Relaxed structures from a DFT study of P at the Σ9 (111)/(-1-15)[1-10] asymmetric tilt grain boundary in fcc Cu

They can include metastable forms and reference structures, such as a clean host or a free molecule. Learned potentials proposed many of the starting structures, and made any amorphous part.

A periodic cell (Cu215P), relaxed in r2SCAN with the first 36 atoms held:
216
Lattice="7.5851 0 0 0 13.1378 0 0 6.1468 25.0538" pbc="T T T"
Cu 1.896 10.55 0.314
Cu 4.425 10.55 0.314
Cu 6.953 10.55 0.314
Cu 0.632 3.901 0.611
Cu 3.16 3.901 0.611
Cu 5.689 3.901 0.611
Cu 0.632 8.397 0.719
Cu 3.16 8.397 0.719
Cu 5.689 8.397 0.719
Cu 0.632 12.744 0.746
Cu 3.16 12.744 0.746
Cu 5.689 12.744 0.746
Cu 1.896 1.789 0.836
Cu 4.425 1.789 0.836
Cu 6.953 1.789 0.836
Cu 1.896 6.117 0.781
Cu 4.425 6.117 0.781
Cu 6.953 6.117 0.781
Cu 0.632 15.671 23.063
Cu 3.16 15.671 23.063
Cu 5.689 15.671 23.063
Cu 1.896 9.427 23.231
Cu 4.425 9.427 23.231
Cu 6.953 9.427 23.231
Cu 0.632 18.055 23.549
Cu 3.16 18.055 23.549
Cu 5.689 18.055 23.549
Cu 0.632 11.553 23.761
Cu 3.16 11.553 23.761
Cu 5.689 11.553 23.761
Cu 0.632 7.413 23.896
Cu 3.16 7.413 23.896
Cu 5.689 7.413 23.896
Cu 1.896 13.727 23.872
Cu 4.425 13.727 23.872
Cu 6.953 13.727 23.872
Cu 0.635 9.895 2.624
Cu 3.164 9.895 2.624
Cu 5.692 9.895 2.624
Cu 1.899 12.026 2.743
Cu 4.428 12.026 2.742
Cu 6.956 12.026 2.742
Cu 0.635 1.076 2.836
Cu 3.165 1.077 2.837
Cu 5.692 1.077 2.837
Cu 1.902 3.291 2.789
Cu 4.431 3.289 2.79
Cu 6.958 3.289 2.79
Cu 0.636 5.44 2.807
Cu 3.164 5.44 2.808
Cu 5.693 5.441 2.808
Cu 1.9 7.662 2.761
Cu 4.428 7.662 2.763
Cu 6.957 7.662 2.763
Cu 1.906 9.144 4.747
Cu 4.434 9.144 4.748
Cu 6.962 9.144 4.747
Cu 0.641 6.932 4.82
Cu 3.169 6.932 4.821
Cu 5.698 6.931 4.821
Cu 0.641 11.311 4.783
Cu 3.169 11.31 4.783
Cu 5.697 11.31 4.785
Cu 1.905 13.497 4.846
Cu 6.96 13.495 4.849
Cu 0.643 2.556 4.865
Cu 3.17 2.556 4.865
Cu 5.699 2.555 4.869
Cu 1.905 4.732 4.884
Cu 4.434 4.732 4.883
Cu 6.962 4.731 4.883
Cu 4.434 13.495 4.85
Cu 0.643 8.406 6.833
Cu 3.172 8.406 6.834
Cu 5.7 8.405 6.832
Cu 1.906 10.583 6.844
Cu 4.434 10.584 6.845
Cu 6.964 10.583 6.845
Cu 1.909 1.826 6.928
Cu 4.433 1.827 6.925
Cu 6.969 1.828 6.924
Cu 1.906 6.203 6.896
Cu 4.435 6.205 6.898
Cu 6.963 6.204 6.898
Cu 0.644 12.777 6.868
Cu 3.171 12.776 6.867
Cu 5.7 12.773 6.874
Cu 0.642 3.993 6.968
Cu 3.171 3.993 6.968
Cu 5.699 3.993 6.969
Cu 1.913 7.69 8.903
Cu 4.441 7.697 8.91
Cu 6.969 7.697 8.91
Cu 5.704 9.848 8.915
Cu 0.647 9.854 8.925
Cu 3.177 9.855 8.923
Cu 1.915 12.057 8.881
Cu 4.434 12.059 8.889
Cu 6.979 12.06 8.889
Cu 5.708 14.252 8.947
Cu 0.646 5.473 8.957
Cu 3.176 5.473 8.957
Cu 5.703 5.475 8.958
Cu 0.654 14.249 8.973
Cu 3.176 14.249 8.973
Cu 1.912 3.245 9.09
Cu 4.44 3.242 9.091
Cu 6.97 3.243 9.092
Cu 0.648 7.007 10.94
Cu 3.185 7.007 10.94
Cu 5.708 7.018 10.939
Cu 0.668 11.338 10.906
Cu 3.17 11.338 10.906
Cu 5.711 11.343 10.868
Cu 1.912 4.738 11.003
Cu 4.437 4.738 11.005
Cu 6.97 4.739 11.005
Cu 1.918 9.173 11.034
Cu 1.918 13.517 10.968
Cu 4.463 13.553 10.951
Cu 6.956 13.552 10.952
Cu 4.451 9.227 11.089
Cu 6.973 9.226 11.088
Cu 0.651 15.72 11.406
Cu 3.174 15.72 11.406
Cu 5.705 15.74 11.399
Cu 0.647 5.562 12.907
Cu 3.167 5.561 12.906
Cu 5.7 5.578 12.901
P 1.918 11.853 12.863
Cu 4.471 11.892 12.855
Cu 6.95 11.894 12.854
Cu 1.911 7.755 13.01
Cu 4.428 7.756 13.014
Cu 6.977 7.757 13.015
Cu 1.915 14.333 13.216
Cu 4.46 14.394 13.217
Cu 6.955 14.393 13.217
Cu 0.657 9.916 13.546
Cu 3.169 9.916 13.542
Cu 5.706 9.87 13.561
Cu 1.908 3.585 13.684
Cu 4.439 3.628 13.718
Cu 6.961 3.628 13.718
Cu 0.667 12.715 14.696
Cu 3.165 12.717 14.696
Cu 5.709 12.753 14.721
Cu 1.905 6.121 14.877
Cu 4.434 6.127 14.875
Cu 6.962 6.128 14.876
Cu 1.916 8.528 15.32
Cu 4.435 8.532 15.319
Cu 6.981 8.533 15.319
Cu 0.648 15.127 15.26
Cu 3.178 15.129 15.259
Cu 5.705 15.144 15.271
Cu 4.444 10.912 15.792
Cu 6.968 10.912 15.792
Cu 0.642 4.332 15.932
Cu 3.17 4.332 15.93
Cu 5.699 4.339 15.938
Cu 1.913 10.894 15.866
Cu 1.913 13.427 16.709
Cu 4.43 13.43 16.698
Cu 6.98 13.429 16.699
Cu 0.645 6.891 16.833
Cu 3.171 6.89 16.833
Cu 5.701 6.9 16.829
Cu 0.641 9.28 17.371
Cu 3.179 9.28 17.371
Cu 5.702 9.29 17.363
Cu 1.908 15.83 17.351
Cu 4.434 15.833 17.354
Cu 6.966 15.832 17.355
Cu 0.638 11.665 17.921
Cu 3.177 11.665 17.921
Cu 5.7 11.667 17.913
Cu 1.905 5.114 18.002
Cu 4.433 5.12 18.002
Cu 6.96 5.119 18.003
Cu 5.701 14.159 18.747
Cu 0.644 14.164 18.758
Cu 3.172 14.165 18.758
Cu 1.907 7.621 18.884
Cu 4.436 7.621 18.883
Cu 6.962 7.622 18.883
Cu 1.904 9.996 19.433
Cu 4.433 9.996 19.432
Cu 6.96 9.997 19.431
Cu 0.639 16.585 19.405
Cu 3.168 16.584 19.406
Cu 5.696 16.583 19.406
Cu 1.903 12.4 19.949
Cu 4.432 12.4 19.95
Cu 6.96 12.401 19.95
Cu 0.636 5.839 20.052
Cu 3.165 5.838 20.053
Cu 5.693 5.838 20.052
Cu 4.435 14.947 20.823
Cu 6.96 14.948 20.825
Cu 1.905 14.95 20.827
Cu 0.637 8.383 21.021
Cu 3.166 8.382 21.023
Cu 5.694 8.383 21.019
Cu 0.633 10.772 21.459
Cu 3.161 10.772 21.459
Cu 5.689 10.772 21.458
Cu 1.897 17.277 21.502
Cu 4.425 17.276 21.502
Cu 6.954 17.278 21.501
Cu 0.639 13.174 21.901
Cu 3.167 13.173 21.9
Cu 5.695 13.172 21.901
Cu 1.897 6.528 22.044
Cu 4.426 6.528 22.045
Cu 6.953 6.529 22.044

A periodic cell (Cu215P), relaxed in r2SCAN with the first 36 atoms held:
216
Lattice="7.5851 0 0 0 13.1378 0 0 6.1468 25.0538" pbc="T T T"
Cu 1.896 10.55 0.314
Cu 4.425 10.55 0.314
Cu 6.953 10.55 0.314
Cu 0.632 3.901 0.611
Cu 3.16 3.901 0.611
Cu 5.689 3.901 0.611
Cu 0.632 8.397 0.719
Cu 3.16 8.397 0.719
Cu 5.689 8.397 0.719
Cu 0.632 12.744 0.746
Cu 3.16 12.744 0.746
Cu 5.689 12.744 0.746
Cu 1.896 1.789 0.836
Cu 4.425 1.789 0.836
Cu 6.953 1.789 0.836
Cu 1.896 6.117 0.781
Cu 4.425 6.117 0.781
Cu 6.953 6.117 0.781
Cu 0.632 15.671 23.063
Cu 3.16 15.671 23.063
Cu 5.689 15.671 23.063
Cu 1.896 9.427 23.231
Cu 4.425 9.427 23.231
Cu 6.953 9.427 23.231
Cu 0.632 18.055 23.549
Cu 3.16 18.055 23.549
Cu 5.689 18.055 23.549
Cu 0.632 11.553 23.761
Cu 3.16 11.553 23.761
Cu 5.689 11.553 23.761
Cu 0.632 7.413 23.896
Cu 3.16 7.413 23.896
Cu 5.689 7.413 23.896
Cu 1.896 13.727 23.872
Cu 4.425 13.727 23.872
Cu 6.953 13.727 23.872
Cu 0.635 9.891 2.628
Cu 3.164 9.89 2.628
Cu 5.692 9.89 2.628
Cu 1.899 12.023 2.74
Cu 4.428 12.023 2.741
Cu 6.955 12.023 2.741
Cu 0.635 1.076 2.835
Cu 3.164 1.077 2.835
Cu 5.692 1.077 2.836
Cu 1.901 3.288 2.793
Cu 4.43 3.288 2.792
Cu 6.958 3.288 2.792
Cu 0.635 5.436 2.811
Cu 3.165 5.436 2.811
Cu 5.693 5.435 2.811
Cu 1.9 7.656 2.766
Cu 4.429 7.657 2.765
Cu 6.956 7.656 2.765
Cu 0.639 6.923 4.829
Cu 3.17 6.923 4.829
Cu 5.697 6.922 4.828
Cu 1.905 9.134 4.751
Cu 4.433 9.135 4.753
Cu 6.962 9.134 4.752
Cu 0.64 11.305 4.782
Cu 3.169 11.305 4.782
Cu 5.697 11.304 4.782
Cu 1.905 13.494 4.843
Cu 4.433 13.495 4.844
Cu 6.961 13.494 4.843
Cu 0.641 2.553 4.87
Cu 3.17 2.553 4.87
Cu 5.697 2.553 4.871
Cu 1.904 4.727 4.892
Cu 4.432 4.726 4.892
Cu 6.96 4.726 4.893
Cu 0.643 8.392 6.841
Cu 3.169 8.392 6.843
Cu 5.698 8.392 6.841
Cu 1.905 10.572 6.842
Cu 4.433 10.572 6.843
Cu 6.963 10.572 6.842
Cu 1.906 1.823 6.927
Cu 4.434 1.824 6.929
Cu 6.963 1.824 6.928
Cu 1.905 6.196 6.913
Cu 4.434 6.193 6.915
Cu 6.96 6.193 6.916
Cu 0.642 12.774 6.86
Cu 3.171 12.773 6.86
Cu 5.699 12.772 6.859
Cu 0.641 3.988 6.981
Cu 3.169 3.988 6.981
Cu 5.696 3.987 6.984
Cu 1.911 7.682 8.934
Cu 4.438 7.682 8.924
Cu 6.97 7.682 8.924
Cu 0.648 9.832 8.921
Cu 3.171 9.831 8.921
Cu 5.703 9.836 8.917
Cu 1.911 12.05 8.862
Cu 4.439 12.051 8.866
Cu 6.968 12.051 8.866
Cu 0.645 5.463 8.982
Cu 3.172 5.462 8.982
Cu 5.7 5.457 8.988
Cu 0.646 14.246 8.965
Cu 3.176 14.245 8.964
Cu 5.703 14.245 8.962
Cu 1.908 3.239 9.104
Cu 4.435 3.24 9.111
Cu 6.966 3.24 9.111
Cu 5.709 7.007 10.949
Cu 0.652 11.332 10.859
Cu 3.179 11.331 10.859
Cu 5.708 11.337 10.864
Cu 1.915 13.505 10.945
Cu 1.913 4.725 11.046
Cu 0.65 7.003 10.969
Cu 3.182 7.003 10.969
Cu 4.443 13.514 10.953
Cu 6.972 13.514 10.952
Cu 4.429 4.73 11.052
Cu 6.982 4.729 11.053
Cu 1.917 9.22 11.137
Cu 4.447 9.228 11.092
Cu 6.974 9.228 11.094
Cu 0.647 15.692 11.383
Cu 3.175 15.693 11.381
Cu 5.703 15.699 11.378
Cu 1.913 11.835 12.85
Cu 4.434 11.858 12.849
Cu 6.975 11.858 12.85
Cu 5.699 5.579 12.93
Cu 0.655 5.567 12.978
Cu 3.158 5.566 12.978
Cu 1.906 7.728 13.048
Cu 4.452 7.767 13.015
Cu 6.944 7.766 13.016
Cu 1.908 14.289 13.2
Cu 4.438 14.341 13.206
Cu 6.964 14.338 13.205
Cu 1.902 3.503 13.551
Cu 4.442 3.585 13.644
Cu 6.949 3.58 13.636
Cu 0.645 9.863 13.591
Cu 3.174 9.864 13.591
Cu 5.702 9.888 13.575
Cu 0.647 12.726 14.713
Cu 3.171 12.725 14.712
Cu 5.702 12.735 14.706
P 1.907 6.151 14.923
Cu 4.46 6.163 14.903
Cu 6.938 6.164 14.902
Cu 0.647 15.138 15.231
Cu 3.167 15.139 15.232
Cu 5.702 15.133 15.239
Cu 1.914 8.485 15.348
Cu 4.465 8.557 15.345
Cu 6.95 8.555 15.345
Cu 1.906 10.878 15.77
Cu 4.435 10.923 15.794
Cu 6.961 10.922 15.794
Cu 5.697 4.326 15.898
Cu 0.656 4.357 15.85
Cu 3.151 4.359 15.853
Cu 1.907 13.435 16.697
Cu 4.434 13.445 16.696
Cu 6.966 13.446 16.697
Cu 0.648 6.889 16.852
Cu 3.173 6.892 16.853
Cu 5.703 6.911 16.866
Cu 1.904 15.846 17.32
Cu 4.421 15.85 17.319
Cu 6.973 15.851 17.32
Cu 0.643 9.292 17.374
Cu 3.174 9.295 17.374
Cu 5.701 9.304 17.386
Cu 0.64 11.672 17.907
Cu 3.165 11.673 17.905
Cu 5.695 11.679 17.909
Cu 1.905 5.094 18.027
Cu 4.433 5.11 17.988
Cu 6.965 5.111 17.987
Cu 0.642 14.172 18.742
Cu 3.166 14.171 18.741
Cu 5.697 14.181 18.736
Cu 1.908 7.628 18.899
Cu 4.43 7.631 18.895
Cu 6.971 7.629 18.894
Cu 1.9 10.008 19.434
Cu 4.427 10.011 19.435
Cu 6.958 10.009 19.437
Cu 0.635 16.578 19.401
Cu 3.171 16.577 19.401
Cu 5.696 16.586 19.393
Cu 1.9 12.41 19.945
Cu 4.429 12.415 19.943
Cu 6.956 12.414 19.943
Cu 0.633 5.836 20.048
Cu 3.169 5.836 20.048
Cu 5.694 5.837 20.044
Cu 1.904 14.949 20.821
Cu 4.433 14.948 20.82
Cu 6.958 14.949 20.82
Cu 0.639 8.391 21.032
Cu 3.166 8.391 21.032
Cu 5.695 8.387 21.023
Cu 0.626 10.781 21.458
Cu 3.156 10.781 21.458
Cu 5.683 10.778 21.459
Cu 1.898 17.277 21.5
Cu 4.426 17.275 21.499
Cu 6.954 17.276 21.499
Cu 0.637 13.178 21.9
Cu 3.166 13.177 21.901
Cu 5.694 13.175 21.901
Cu 1.897 6.529 22.038
Cu 4.426 6.528 22.04
Cu 6.954 6.528 22.04

A periodic cell (Cu215P), relaxed in r2SCAN with the first 36 atoms held:
216
Lattice="7.5851 0 0 0 13.1378 0 0 6.1468 25.0538" pbc="T T T"
Cu 1.896 10.55 0.314
Cu 4.425 10.55 0.314
Cu 6.953 10.55 0.314
Cu 0.632 3.901 0.611
Cu 3.16 3.901 0.611
Cu 5.689 3.901 0.611
Cu 0.632 8.397 0.719
Cu 3.16 8.397 0.719
Cu 5.689 8.397 0.719
Cu 0.632 12.744 0.746
Cu 3.16 12.744 0.746
Cu 5.689 12.744 0.746
Cu 1.896 1.789 0.836
Cu 4.425 1.789 0.836
Cu 6.953 1.789 0.836
Cu 1.896 6.117 0.781
Cu 4.425 6.117 0.781
Cu 6.953 6.117 0.781
Cu 0.632 15.671 23.063
Cu 3.16 15.671 23.063
Cu 5.689 15.671 23.063
Cu 1.896 9.427 23.231
Cu 4.425 9.427 23.231
Cu 6.953 9.427 23.231
Cu 0.632 18.055 23.549
Cu 3.16 18.055 23.549
Cu 5.689 18.055 23.549
Cu 0.632 11.553 23.761
Cu 3.16 11.553 23.761
Cu 5.689 11.553 23.761
Cu 0.632 7.413 23.896
Cu 3.16 7.413 23.896
Cu 5.689 7.413 23.896
Cu 1.896 13.727 23.872
Cu 4.425 13.727 23.872
Cu 6.953 13.727 23.872
Cu 0.636 9.896 2.623
Cu 3.165 9.895 2.625
Cu 5.692 9.895 2.625
Cu 1.9 12.027 2.744
Cu 4.428 12.027 2.743
Cu 6.956 12.027 2.744
Cu 0.636 1.077 2.837
Cu 3.163 1.078 2.838
Cu 5.692 1.078 2.838
Cu 1.902 3.288 2.792
Cu 4.429 3.289 2.792
Cu 6.958 3.289 2.792
Cu 0.636 5.438 2.808
Cu 3.164 5.438 2.807
Cu 5.693 5.438 2.807
Cu 1.901 7.66 2.763
Cu 4.428 7.661 2.763
Cu 6.956 7.66 2.762
Cu 1.905 9.144 4.745
Cu 4.434 9.142 4.749
Cu 6.963 9.143 4.745
Cu 0.641 6.931 4.819
Cu 3.171 6.928 4.823
Cu 5.697 6.928 4.822
Cu 0.64 11.311 4.786
Cu 3.169 11.31 4.785
Cu 5.698 11.31 4.785
Cu 4.434 13.497 4.849
Cu 6.962 13.498 4.85
Cu 0.642 2.555 4.871
Cu 3.17 2.555 4.872
Cu 5.699 2.555 4.872
Cu 1.905 4.73 4.884
Cu 4.433 4.73 4.885
Cu 6.962 4.731 4.884
Cu 1.905 13.499 4.85
Cu 0.644 8.405 6.832
Cu 3.168 8.404 6.83
Cu 5.704 8.404 6.829
Cu 1.907 10.581 6.846
Cu 4.436 10.579 6.846
Cu 6.963 10.581 6.846
Cu 1.908 1.827 6.936
Cu 4.437 1.825 6.931
Cu 6.965 1.827 6.935
Cu 1.906 6.204 6.898
Cu 4.435 6.199 6.903
Cu 6.963 6.204 6.898
Cu 0.644 12.777 6.87
Cu 3.173 12.776 6.869
Cu 5.7 12.776 6.87
Cu 0.642 3.992 6.97
Cu 3.169 3.994 6.972
Cu 5.7 3.993 6.971
Cu 1.908 7.694 8.915
Cu 4.442 7.7 8.887
Cu 6.976 7.694 8.916
Cu 0.647 9.849 8.923
Cu 3.175 9.846 8.923
Cu 5.705 9.845 8.924
Cu 1.914 12.057 8.881
Cu 4.442 12.057 8.881
Cu 6.969 12.057 8.881
Cu 0.649 5.47 8.957
Cu 3.169 5.471 8.966
Cu 5.711 5.471 8.966
Cu 0.65 14.248 8.977
Cu 3.179 14.247 8.974
Cu 5.705 14.247 8.975
Cu 1.913 3.248 9.102
Cu 4.44 3.239 9.082
Cu 6.968 3.247 9.102
Cu 3.197 7.036 10.916
Cu 5.69 7.036 10.917
Cu 0.652 11.341 10.884
Cu 3.179 11.34 10.883
Cu 5.709 11.341 10.884
Cu 1.899 4.73 11.031
Cu 4.442 4.727 10.992
Cu 6.986 4.729 11.03
Cu 0.652 6.996 10.952
Cu 1.924 13.513 10.971
Cu 4.444 13.52 10.971
Cu 6.968 13.512 10.97
Cu 1.913 9.23 11.101
Cu 4.444 9.242 11.105
Cu 6.976 9.231 11.105
Cu 0.649 15.66 11.332
Cu 3.179 15.712 11.387
Cu 5.705 15.709 11.384
P 0.644 5.584 12.892
Cu 3.2 5.576 12.886
Cu 5.678 5.577 12.886
Cu 1.915 11.88 12.875
Cu 4.442 11.865 12.879
Cu 6.971 11.882 12.875
Cu 1.914 7.743 13.008
Cu 4.44 7.746 13.012
Cu 6.969 7.74 13.01
Cu 1.911 14.391 13.215
Cu 4.444 14.367 13.217
Cu 6.973 14.389 13.214
Cu 3.171 9.859 13.545
Cu 5.712 9.859 13.543
Cu 0.648 9.872 13.556
Cu 4.434 3.615 13.702
Cu 6.975 3.647 13.685
Cu 1.893 3.65 13.687
Cu 0.648 12.762 14.722
Cu 3.176 12.764 14.722
Cu 5.708 12.765 14.723
Cu 1.894 6.097 14.849
Cu 4.438 6.116 14.871
Cu 6.98 6.095 14.851
Cu 1.914 8.515 15.321
Cu 4.441 8.517 15.319
Cu 6.967 8.513 15.322
Cu 0.646 15.159 15.261
Cu 3.168 15.159 15.256
Cu 5.71 15.161 15.256
Cu 4.438 10.908 15.748
Cu 1.909 10.909 15.755
Cu 6.966 10.908 15.758
Cu 0.644 4.33 15.998
Cu 3.172 4.341 15.953
Cu 5.7 4.34 15.954
Cu 1.908 13.445 16.714
Cu 6.968 13.446 16.714
Cu 4.438 13.454 16.709
Cu 0.646 6.884 16.829
Cu 3.165 6.884 16.816
Cu 5.71 6.882 16.816
Cu 0.643 9.288 17.349
Cu 3.173 9.289 17.348
Cu 5.698 9.288 17.35
Cu 1.912 15.831 17.369
Cu 4.434 15.838 17.364
Cu 6.958 15.831 17.369
Cu 0.64 11.662 17.894
Cu 3.17 11.664 17.89
Cu 5.695 11.663 17.89
Cu 1.909 5.124 18.022
Cu 4.433 5.125 18.016
Cu 6.957 5.124 18.022
Cu 0.642 14.164 18.766
Cu 3.171 14.162 18.765
Cu 5.697 14.163 18.766
Cu 1.907 7.627 18.874
Cu 4.435 7.622 18.863
Cu 6.962 7.626 18.874
Cu 1.902 9.998 19.417
Cu 4.428 9.995 19.419
Cu 6.956 9.998 19.417
Cu 0.639 16.588 19.415
Cu 3.168 16.587 19.416
Cu 5.694 16.588 19.416
Cu 1.901 12.393 19.941
Cu 4.428 12.391 19.94
Cu 6.957 12.394 19.94
Cu 0.636 5.848 20.056
Cu 3.166 5.847 20.058
Cu 5.692 5.848 20.059
Cu 1.903 14.95 20.833
Cu 4.431 14.949 20.832
Cu 6.959 14.95 20.831
Cu 0.638 8.384 21.013
Cu 3.168 8.38 21.01
Cu 5.694 8.382 21.013
Cu 0.627 10.769 21.452
Cu 3.156 10.767 21.453
Cu 5.685 10.768 21.452
Cu 1.897 17.281 21.506
Cu 4.425 17.281 21.506
Cu 6.954 17.281 21.506
Cu 0.636 13.168 21.897
Cu 3.165 13.167 21.897
Cu 5.693 13.168 21.897
Cu 1.897 6.533 22.045
Cu 4.425 6.532 22.047
Cu 6.955 6.533 22.046

A periodic cell (Cu215P), relaxed in r2SCAN with the first 36 atoms held:
216
Lattice="7.5851 0 0 0 13.1378 0 0 6.1468 25.0538" pbc="T T T"
Cu 1.896 10.55 0.314
Cu 4.425 10.55 0.314
Cu 6.953 10.55 0.314
Cu 0.632 3.901 0.611
Cu 3.16 3.901 0.611
Cu 5.689 3.901 0.611
Cu 0.632 8.397 0.719
Cu 3.16 8.397 0.719
Cu 5.689 8.397 0.719
Cu 0.632 12.744 0.746
Cu 3.16 12.744 0.746
Cu 5.689 12.744 0.746
Cu 1.896 1.789 0.836
Cu 4.425 1.789 0.836
Cu 6.953 1.789 0.836
Cu 1.896 6.117 0.781
Cu 4.425 6.117 0.781
Cu 6.953 6.117 0.781
Cu 0.632 15.671 23.063
Cu 3.16 15.671 23.063
Cu 5.689 15.671 23.063
Cu 1.896 9.427 23.231
Cu 4.425 9.427 23.231
Cu 6.953 9.427 23.231
Cu 0.632 18.055 23.549
Cu 3.16 18.055 23.549
Cu 5.689 18.055 23.549
Cu 0.632 11.553 23.761
Cu 3.16 11.553 23.761
Cu 5.689 11.553 23.761
Cu 0.632 7.413 23.896
Cu 3.16 7.413 23.896
Cu 5.689 7.413 23.896
Cu 1.896 13.727 23.872
Cu 4.425 13.727 23.872
Cu 6.953 13.727 23.872
Cu 0.636 9.904 2.622
Cu 3.163 9.903 2.621
Cu 5.692 9.905 2.621
Cu 1.899 12.037 2.741
Cu 4.427 12.036 2.742
Cu 6.957 12.037 2.74
Cu 0.635 1.091 2.829
Cu 3.166 1.091 2.833
Cu 5.69 1.09 2.833
Cu 1.901 3.305 2.787
Cu 4.43 3.304 2.787
Cu 6.958 3.305 2.787
Cu 0.635 5.456 2.815
Cu 3.164 5.453 2.812
Cu 5.693 5.453 2.812
Cu 1.899 7.671 2.766
Cu 4.427 7.671 2.763
Cu 6.957 7.673 2.765
Cu 4.434 9.16 4.744
Cu 3.169 6.949 4.825
Cu 5.698 6.949 4.824
Cu 0.64 6.955 4.834
Cu 1.905 9.161 4.753
Cu 6.964 9.162 4.752
Cu 0.642 11.328 4.781
Cu 3.166 11.327 4.778
Cu 5.701 11.328 4.778
Cu 1.905 13.521 4.832
Cu 4.433 13.516 4.841
Cu 6.962 13.52 4.832
Cu 0.643 2.58 4.862
Cu 3.172 2.58 4.861
Cu 5.699 2.58 4.861
Cu 1.905 4.754 4.89
Cu 4.434 4.752 4.889
Cu 6.962 4.753 4.891
Cu 3.176 8.427 6.835
Cu 5.701 8.426 6.835
Cu 4.437 10.608 6.825
Cu 0.646 12.816 6.842
Cu 3.166 12.809 6.849
Cu 5.712 12.81 6.849
Cu 1.913 1.863 6.913
Cu 4.44 1.861 6.916
Cu 6.966 1.864 6.913
Cu 1.908 6.235 6.908
Cu 4.436 6.231 6.905
Cu 6.965 6.235 6.909
Cu 0.645 8.44 6.857
Cu 1.908 10.609 6.851
Cu 6.967 10.609 6.852
Cu 0.644 4.026 6.979
Cu 3.174 4.025 6.976
Cu 5.701 4.025 6.977
Cu 4.444 12.104 8.826
Cu 1.914 7.734 8.93
Cu 4.443 7.714 8.926
Cu 6.971 7.735 8.931
Cu 3.199 9.86 8.905
Cu 5.688 9.86 8.906
Cu 1.904 12.11 8.857
Cu 6.986 12.112 8.859
Cu 0.65 14.325 8.939
Cu 3.177 14.295 8.948
Cu 5.708 14.292 8.949
Cu 0.648 5.518 8.972
Cu 3.174 5.514 8.97
Cu 5.705 5.515 8.971
Cu 0.652 9.885 8.967
Cu 1.916 3.289 9.1
Cu 4.442 3.28 9.098
Cu 6.964 3.289 9.102
P 0.654 11.401 10.815
Cu 3.205 11.401 10.806
Cu 5.687 11.404 10.806
Cu 1.916 13.582 10.94
Cu 4.446 13.579 10.942
Cu 6.974 13.583 10.943
Cu 1.911 4.785 11.008
Cu 4.439 4.779 11.008
Cu 6.969 4.788 11.009
Cu 0.652 7.086 10.966
Cu 3.174 7.082 10.966
Cu 5.714 7.083 10.967
Cu 4.448 9.293 11.149
Cu 1.914 9.322 11.171
Cu 6.981 9.325 11.175
Cu 0.648 15.765 11.421
Cu 3.174 15.757 11.419
Cu 5.708 15.76 11.419
Cu 1.899 11.825 12.776
Cu 4.445 11.841 12.814
Cu 6.989 11.823 12.777
Cu 0.642 5.58 12.913
Cu 3.171 5.579 12.913
Cu 5.698 5.579 12.913
Cu 4.435 7.765 13.047
Cu 1.906 7.771 13.05
Cu 6.965 7.77 13.051
Cu 4.445 14.341 13.21
Cu 6.973 14.349 13.214
Cu 1.915 14.351 13.212
Cu 1.906 3.611 13.704
Cu 4.436 3.603 13.693
Cu 6.964 3.611 13.708
Cu 0.65 9.886 13.741
Cu 3.179 9.892 13.659
Cu 5.707 9.89 13.661
Cu 0.651 12.689 14.682
Cu 3.166 12.689 14.67
Cu 5.721 12.687 14.67
Cu 1.905 6.105 14.895
Cu 4.433 6.109 14.894
Cu 6.961 6.105 14.895
Cu 3.176 15.105 15.247
Cu 5.703 15.104 15.249
Cu 0.647 15.105 15.252
Cu 1.924 8.489 15.382
Cu 4.443 8.499 15.372
Cu 6.965 8.489 15.383
Cu 1.913 10.892 15.822
Cu 4.439 10.895 15.813
Cu 6.965 10.892 15.822
Cu 0.639 4.305 15.933
Cu 3.169 4.304 15.929
Cu 5.694 4.304 15.929
Cu 1.91 13.405 16.687
Cu 4.439 13.4 16.674
Cu 6.966 13.405 16.687
Cu 0.644 6.866 16.862
Cu 3.172 6.866 16.862
Cu 5.698 6.867 16.862
Cu 1.907 15.804 17.343
Cu 4.433 15.801 17.343
Cu 6.96 15.804 17.343
Cu 0.646 9.271 17.396
Cu 3.175 9.271 17.396
Cu 5.7 9.271 17.396
Cu 0.64 11.654 17.923
Cu 3.169 11.654 17.923
Cu 5.696 11.654 17.923
Cu 1.903 5.087 18.005
Cu 4.43 5.085 18.003
Cu 6.959 5.088 18.005
Cu 0.641 14.143 18.745
Cu 3.172 14.14 18.743
Cu 5.696 14.141 18.743
Cu 1.906 7.609 18.904
Cu 4.433 7.61 18.903
Cu 6.962 7.61 18.904
Cu 1.903 9.989 19.447
Cu 4.431 9.989 19.446
Cu 6.959 9.989 19.446
Cu 0.637 16.562 19.4
Cu 3.166 16.561 19.401
Cu 5.694 16.562 19.401
Cu 1.901 12.393 19.955
Cu 4.429 12.393 19.955
Cu 6.958 12.394 19.955
Cu 0.635 5.819 20.052
Cu 3.164 5.818 20.052
Cu 5.691 5.819 20.051
Cu 1.903 14.936 20.819
Cu 4.431 14.937 20.82
Cu 6.958 14.936 20.819
Cu 0.638 8.378 21.036
Cu 3.166 8.377 21.036
Cu 5.694 8.377 21.034
Cu 0.632 10.77 21.464
Cu 3.16 10.77 21.464
Cu 5.689 10.77 21.464
Cu 1.897 17.265 21.5
Cu 4.426 17.266 21.5
Cu 6.954 17.265 21.5
Cu 0.637 13.171 21.904
Cu 3.165 13.17 21.904
Cu 5.693 13.17 21.903
Cu 1.897 6.519 22.043
Cu 4.426 6.518 22.044
Cu 6.954 6.518 22.043
